Simulation summary

r2SCAN meta-GGA gives VMo4Si3 (I4/mcm) a transport spin polarisation P_t (negative for minority spin) of 0.00 %, a ħω_p (minimum over directions) of 2.97 eV, an intraband plasma frequency maximised over crystal directions of 3.14 eV, a ρ × λ of 17.8 10⁻¹⁶ Ω m², a ρλ figure of merit along the optimum axis of 17.5 10⁻¹⁶ Ω m² and a resistivity–mean free path product along the least favorable axis of 18.6 10⁻¹⁶ Ω m².

r2SCAN meta-GGA predicts that MnP-type PtSi has a transport spin polarisation P_t (negative for minority spin) of 0.00 %, a ħω_p (minimum over directions) of 4.59 eV, an intraband plasma frequency maximised over crystal directions of 5.00 eV, a ρ × λ of 17.1 10⁻¹⁶ Ω m², a ρλ figure of merit along the optimum axis of 15.3 10⁻¹⁶ Ω m² and a resistivity–mean free path product along the least favorable axis of 19.2 10⁻¹⁶ Ω m².

r2SCAN meta-GGA gives Ti3SiN (Cmcm) a transport spin polarisation P_t (negative for minority spin) of 0.00 %, a ħω_p (minimum over directions) of 2.16 eV, an intraband plasma frequency maximised over crystal directions of 4.75 eV, a ρ × λ of 15.6 10⁻¹⁶ Ω m², a ρλ figure of merit along the optimum axis of 8.5 10⁻¹⁶ Ω m² and a resistivity–mean free path product along the least favorable axis of 34.3 10⁻¹⁶ Ω m².

r2SCAN meta-GGA gives Ti2Ge (P63/mmc) a transport spin polarisation P_t (negative for minority spin) of 0.00 %, a ħω_p (minimum over directions) of 0.58 eV, an intraband plasma frequency maximised over crystal directions of 0.77 eV, a ρ × λ of 265.2 10⁻¹⁶ Ω m², a ρλ figure of merit along the optimum axis of 203.8 10⁻¹⁶ Ω m² and a resistivity–mean free path product along the least favorable axis of 312.2 10⁻¹⁶ Ω m².

r2SCAN meta-GGA predicts that Hf2InN (P63/mmc) has a transport spin polarisation P_t (negative for minority spin) of 0.00 %, a ħω_p (minimum over directions) of 3.75 eV, an intraband plasma frequency maximised over crystal directions of 4.21 eV, a ρ × λ of 17.4 10⁻¹⁶ Ω m², a ρλ figure of merit along the optimum axis of 17.2 10⁻¹⁶ Ω m² and a resistivity–mean free path product along the least favorable axis of 17.6 10⁻¹⁶ Ω m².

r2SCAN meta-GGA predicts that C40 NbSi2 has a transport spin polarisation P_t (negative for minority spin) of 0.00 %, a ħω_p (minimum over directions) of 3.11 eV, an intraband plasma frequency maximised over crystal directions of 4.02 eV, a ρ × λ of 20.2 10⁻¹⁶ Ω m², a ρλ figure of merit along the optimum axis of 19.9 10⁻¹⁶ Ω m² and a resistivity–mean free path product along the least favorable axis of 20.4 10⁻¹⁶ Ω m².

r2SCAN meta-GGA gives MgNiGa4 (Cmcm) a transport spin polarisation P_t (negative for minority spin) of 0.00 %, a ħω_p (minimum over directions) of 4.72 eV, an intraband plasma frequency maximised over crystal directions of 6.87 eV, a ρ × λ of 12.4 10⁻¹⁶ Ω m², a ρλ figure of merit along the optimum axis of 10.0 10⁻¹⁶ Ω m² and a resistivity–mean free path product along the least favorable axis of 17.9 10⁻¹⁶ Ω m².

r2SCAN meta-GGA gives ZrNiIr (Imma) a transport spin polarisation P_t (negative for minority spin) of 0.00 %, a ħω_p (minimum over directions) of 3.74 eV, an intraband plasma frequency maximised over crystal directions of 3.98 eV, a ρ × λ of 10.5 10⁻¹⁶ Ω m², a ρλ figure of merit along the optimum axis of 9.7 10⁻¹⁶ Ω m² and a resistivity–mean free path product along the least favorable axis of 11.5 10⁻¹⁶ Ω m².

r2SCAN meta-GGA predicts that Sc3TlB (Pm-3m) has a transport spin polarisation P_t (negative for minority spin) of 0.00 %, a ħω_p (minimum over directions) of 2.89 eV, an intraband plasma frequency maximised over crystal directions of 2.89 eV, a ρ × λ of 19.0 10⁻¹⁶ Ω m², a ρλ figure of merit along the optimum axis of 19.0 10⁻¹⁶ Ω m² and a resistivity–mean free path product along the least favorable axis of 19.0 10⁻¹⁶ Ω m².

r2SCAN+rVV10 predicts that Nb3Al2 (P4/mbm) has a transport spin polarisation P_t (negative for minority spin) of 0.00 %, an rms group velocity of electrons at the Fermi energy of 4.85 10⁵ m/s, a ħω_p (minimum over directions) of 2.80 eV, a ρ × λ of 19.0 10⁻¹⁶ Ω m², a ρλ figure of merit along the optimum axis of 10.7 10⁻¹⁶ Ω m² and a resistivity–mean free path product along the least favorable axis of 31.3 10⁻¹⁶ Ω m².

r2SCAN meta-GGA gives Pb4As3 (R-3m) a transport spin polarisation P_t (negative for minority spin) of 0.00 %, a ħω_p (minimum over directions) of 3.41 eV, an intraband plasma frequency maximised over crystal directions of 4.59 eV, a ρ × λ of 22.0 10⁻¹⁶ Ω m², a ρλ figure of merit along the optimum axis of 19.5 10⁻¹⁶ Ω m² and a resistivity–mean free path product along the least favorable axis of 29.6 10⁻¹⁶ Ω m².

r2SCAN meta-GGA predicts that YRh2Si (P63/mmc) has a transport spin polarisation P_t (negative for minority spin) of 0.00 %, a ħω_p (minimum over directions) of 1.74 eV, an intraband plasma frequency maximised over crystal directions of 4.80 eV, a ρ × λ of 25.9 10⁻¹⁶ Ω m², a ρλ figure of merit along the optimum axis of 12.2 10⁻¹⁶ Ω m² and a resistivity–mean free path product along the least favorable axis of 59.4 10⁻¹⁶ Ω m².

r2SCAN+rVV10 gives HfTe3 (P21/m) a transport spin polarisation P_t (negative for minority spin) of 0.00 %, an rms group velocity of electrons at the Fermi energy of 6.90 10⁵ m/s, a ħω_p (minimum over directions) of 0.79 eV, a ρ × λ of 30.1 10⁻¹⁶ Ω m², a ρλ figure of merit along the optimum axis of 13.7 10⁻¹⁶ Ω m² and a resistivity–mean free path product along the least favorable axis of 320.5 10⁻¹⁶ Ω m².

r2SCAN meta-GGA gives Ir2InB2 (I4/mmm) a transport spin polarisation P_t (negative for minority spin) of 0.00 %, a ħω_p (minimum over directions) of 2.94 eV, an intraband plasma frequency maximised over crystal directions of 3.30 eV, a ρ × λ of 20.4 10⁻¹⁶ Ω m², a ρλ figure of merit along the optimum axis of 18.3 10⁻¹⁶ Ω m² and a resistivity–mean free path product along the least favorable axis of 26.4 10⁻¹⁶ Ω m².

r2SCAN meta-GGA gives AcAu3 (P63/mmc) a transport spin polarisation P_t (negative for minority spin) of 0.00 %, a ħω_p (minimum over directions) of 2.92 eV, an intraband plasma frequency maximised over crystal directions of 5.69 eV, a ρ × λ of 27.0 10⁻¹⁶ Ω m², a ρλ figure of merit along the optimum axis of 14.4 10⁻¹⁶ Ω m² and a resistivity–mean free path product along the least favorable axis of 48.0 10⁻¹⁶ Ω m².

r2SCAN meta-GGA gives Ca3Au (Pnma) a transport spin polarisation P_t (negative for minority spin) of 0.00 %, a ħω_p (minimum over directions) of 2.70 eV, an intraband plasma frequency maximised over crystal directions of 3.11 eV, a ρ × λ of 22.5 10⁻¹⁶ Ω m², a ρλ figure of merit along the optimum axis of 19.4 10⁻¹⁶ Ω m² and a resistivity–mean free path product along the least favorable axis of 26.6 10⁻¹⁶ Ω m².

r2SCAN meta-GGA gives ZrPdSb (Pnma) a transport spin polarisation P_t (negative for minority spin) of 0.00 %, a ħω_p (minimum over directions) of 2.01 eV, an intraband plasma frequency maximised over crystal directions of 2.87 eV, a ρ × λ of 28.3 10⁻¹⁶ Ω m², a ρλ figure of merit along the optimum axis of 21.5 10⁻¹⁶ Ω m² and a resistivity–mean free path product along the least favorable axis of 39.5 10⁻¹⁶ Ω m².

r2SCAN meta-GGA gives Zr4C3N (R-3m) a transport spin polarisation P_t (negative for minority spin) of 0.00 %, a ħω_p (minimum over directions) of 3.24 eV, an intraband plasma frequency maximised over crystal directions of 4.88 eV, a ρ × λ of 21.8 10⁻¹⁶ Ω m², a ρλ figure of merit along the optimum axis of 17.8 10⁻¹⁶ Ω m² and a resistivity–mean free path product along the least favorable axis of 39.8 10⁻¹⁶ Ω m².

r2SCAN meta-GGA predicts that Sc2RuRh (Fm-3m) has a transport spin polarisation P_t (negative for minority spin) of 0.00 %, a ħω_p (minimum over directions) of 6.46 eV, an intraband plasma frequency maximised over crystal directions of 6.46 eV, a ρ × λ of 9.3 10⁻¹⁶ Ω m², a ρλ figure of merit along the optimum axis of 9.3 10⁻¹⁶ Ω m² and a resistivity–mean free path product along the least favorable axis of 9.3 10⁻¹⁶ Ω m².

r2SCAN meta-GGA predicts that HfTi2Sb (P42/mmc) has a transport spin polarisation P_t (negative for minority spin) of 12 %, a ħω_p (minimum over directions) of 3.02 eV, an intraband plasma frequency maximised over crystal directions of 3.05 eV, a ρ × λ of 16.7 10⁻¹⁶ Ω m², a ρλ figure of merit along the optimum axis of 16.7 10⁻¹⁶ Ω m² and a resistivity–mean free path product along the least favorable axis of 16.8 10⁻¹⁶ Ω m².

r2SCAN meta-GGA gives ZrNb2C2 (R-3m) a transport spin polarisation P_t (negative for minority spin) of 0.00 %, a ħω_p (minimum over directions) of 3.40 eV, an intraband plasma frequency maximised over crystal directions of 3.79 eV, a ρ × λ of 21.6 10⁻¹⁶ Ω m², a ρλ figure of merit along the optimum axis of 20.5 10⁻¹⁶ Ω m² and a resistivity–mean free path product along the least favorable axis of 24.3 10⁻¹⁶ Ω m².

r2SCAN+rVV10 gives Cs2HgAsBr6 (Fm-3m) a transport spin polarisation P_t (negative for minority spin) of 0.00 %, an rms group velocity of electrons at the Fermi energy of 7.27 10⁵ m/s, a ħω_p (minimum over directions) of 2.76 eV, a ρ × λ of 48.2 10⁻¹⁶ Ω m², a ρλ figure of merit along the optimum axis of 48.2 10⁻¹⁶ Ω m² and a resistivity–mean free path product along the least favorable axis of 48.2 10⁻¹⁶ Ω m².

r2SCAN meta-GGA gives SrPtIn2 (Cmcm) a transport spin polarisation P_t (negative for minority spin) of 0.00 %, a ħω_p (minimum over directions) of 3.39 eV, an intraband plasma frequency maximised over crystal directions of 4.89 eV, a ρ × λ of 19.0 10⁻¹⁶ Ω m², a ρλ figure of merit along the optimum axis of 14.9 10⁻¹⁶ Ω m² and a resistivity–mean free path product along the least favorable axis of 26.6 10⁻¹⁶ Ω m².

r2SCAN+rVV10 gives Zr2RhCu (Fm-3m) a transport spin polarisation P_t (negative for minority spin) of 0.00 %, an rms group velocity of electrons at the Fermi energy of 4.45 10⁵ m/s, a ħω_p (minimum over directions) of 5.02 eV, a ρ × λ of 9.0 10⁻¹⁶ Ω m², a ρλ figure of merit along the optimum axis of 9.0 10⁻¹⁶ Ω m² and a resistivity–mean free path product along the least favorable axis of 9.0 10⁻¹⁶ Ω m².

r2SCAN meta-GGA predicts that BiSb2Te4 (R-3m) has a transport spin polarisation P_t (negative for minority spin) of 0.00 %, a ħω_p (minimum over directions) of 3.66 eV, an intraband plasma frequency maximised over crystal directions of 5.44 eV, a ρ × λ of 17.3 10⁻¹⁶ Ω m², a ρλ figure of merit along the optimum axis of 14.7 10⁻¹⁶ Ω m² and a resistivity–mean free path product along the least favorable axis of 26.6 10⁻¹⁶ Ω m².

r2SCAN meta-GGA gives ScCoRu (Imma) a transport spin polarisation P_t (negative for minority spin) of 0.00 %, a ħω_p (minimum over directions) of 2.98 eV, an intraband plasma frequency maximised over crystal directions of 4.28 eV, a ρ × λ of 15.4 10⁻¹⁶ Ω m², a ρλ figure of merit along the optimum axis of 12.1 10⁻¹⁶ Ω m² and a resistivity–mean free path product along the least favorable axis of 24.3 10⁻¹⁶ Ω m².

r2SCAN+rVV10 gives Rh4In3Ga (Im-3m) a transport spin polarisation P_t (negative for minority spin) of 0.00 %, an rms group velocity of electrons at the Fermi energy of 4.87 10⁵ m/s, a ħω_p (minimum over directions) of 4.88 eV, a ρ × λ of 14.2 10⁻¹⁶ Ω m², a ρλ figure of merit along the optimum axis of 14.2 10⁻¹⁶ Ω m² and a resistivity–mean free path product along the least favorable axis of 14.2 10⁻¹⁶ Ω m².

r2SCAN meta-GGA gives Ti2Si (I4/mcm) a transport spin polarisation P_t (negative for minority spin) of 0.00 %, a ħω_p (minimum over directions) of 2.56 eV, an intraband plasma frequency maximised over crystal directions of 3.88 eV, a ρ × λ of 20.0 10⁻¹⁶ Ω m², a ρλ figure of merit along the optimum axis of 13.0 10⁻¹⁶ Ω m² and a resistivity–mean free path product along the least favorable axis of 27.5 10⁻¹⁶ Ω m².

r2SCAN meta-GGA predicts that MnP-type PdGe (Pnma) has a transport spin polarisation P_t (negative for minority spin) of 0.00 %, a ħω_p (minimum over directions) of 4.68 eV, an intraband plasma frequency maximised over crystal directions of 5.36 eV, a ρ × λ of 15.5 10⁻¹⁶ Ω m², a ρλ figure of merit along the optimum axis of 13.4 10⁻¹⁶ Ω m² and a resistivity–mean free path product along the least favorable axis of 19.8 10⁻¹⁶ Ω m².

r2SCAN meta-GGA predicts that CsCl-type ScRu has a transport spin polarisation P_t (negative for minority spin) of 0.00 %, a ħω_p (minimum over directions) of 7.64 eV, an intraband plasma frequency maximised over crystal directions of 7.64 eV, a ρ × λ of 6.5 10⁻¹⁶ Ω m², a ρλ figure of merit along the optimum axis of 6.5 10⁻¹⁶ Ω m² and a resistivity–mean free path product along the least favorable axis of 6.5 10⁻¹⁶ Ω m².

r2SCAN meta-GGA gives HfTaNi6 (P-6m2) a transport spin polarisation P_t (negative for minority spin) of 0.00 %, a ħω_p (minimum over directions) of 2.58 eV, an intraband plasma frequency maximised over crystal directions of 4.05 eV, a ρ × λ of 19.0 10⁻¹⁶ Ω m², a ρλ figure of merit along the optimum axis of 9.9 10⁻¹⁶ Ω m² and a resistivity–mean free path product along the least favorable axis of 35.3 10⁻¹⁶ Ω m².

r2SCAN meta-GGA gives LiAg2Al (Fm-3m) a transport spin polarisation P_t (negative for minority spin) of 0.00 %, a ħω_p (minimum over directions) of 8.57 eV, an intraband plasma frequency maximised over crystal directions of 8.57 eV, a ρ × λ of 8.8 10⁻¹⁶ Ω m², a ρλ figure of merit along the optimum axis of 8.8 10⁻¹⁶ Ω m² and a resistivity–mean free path product along the least favorable axis of 8.8 10⁻¹⁶ Ω m².